Computed values

CoMn3 (space group P4/nmm)
functional: r²SCAN+rVV10
remark: doubtful
net magnetic moment μ: 0.91 Bohr magnetons per atom